When the gas-phase dissociative electron attachment e⁻ + AlCl2(Me-amd) → AlCl2 + Me-amd⁻ (Me-amd: N,N'-dimethylacetamidinato) is calculated with r²SCAN-D4//ωB97X-D3(BJ) (remark: not checked against measurements), the thermochemical threshold energy at 0 K is 3.48 eV.
When the gas-phase dissociative ionization e⁻ + MoCl5(NMe3) → MoCl5⁺ + NMe3 + 2 e⁻ is calculated with PBE0-D3(BJ)//ωB97X-D3(BJ) (remark: not checked against measurements), the thermochemical threshold energy at 0 K is 10.03 eV.
We ran B2GP-PLYP-D3(BJ)//ωB97X-D3(BJ) on the gas-phase dissociative ionization e⁻ + SiCl2(OtBu) → SiCl2⁺ + OtBu + 2 e⁻ (remark: not checked against measurements) and found that its thermochemical threshold energy at 0 K is 12.73 eV.
We ran PBE0-D3(BJ)//ωB97X-D3(BJ) on the gas-phase dissociative electron attachment e⁻ + WCl5(OEt) → WCl4(OEt)⁻ + Cl (remark: not checked against measurements) and found that its thermochemical threshold energy at 0 K is -0.35 eV.
We ran r²SCAN-D4//ωB97X-D3(BJ) on dissociative electron attachment to gas-phase Al(SiH3)3 producing Al(SiH3)2⁻ and SiH3 (remark: not checked against measurements) and found that its thermochemical threshold energy at 0 K is 0.94 eV.
When the gas-phase dissociative electron attachment e⁻ + AsH2(OEt) → AsH(OEt)⁻ + H is calculated with PBE0-D3(BJ)//ωB97X-D3(BJ) (remark: not checked against measurements), the thermochemical threshold energy at 0 K is 1.90 eV.
We ran ωB97M-V//ωB97X-D3(BJ) on the dissociation of an isolated AlCl2(NCO) molecule into AlCl(NCO) and Cl⁻ upon capture of a free electron (remark: not checked against measurements) and found that its thermochemical threshold energy at 0 K is 1.52 eV.
We ran ωB97M-V//ωB97X-D3(BJ) on the gas-phase dissociative electron attachment e⁻ + RuI3 → RuI2⁻ + I (remark: not checked against measurements; unsure, as CCSD(T) disagrees) and found that its thermochemical threshold energy at 0 K is -1.80 eV.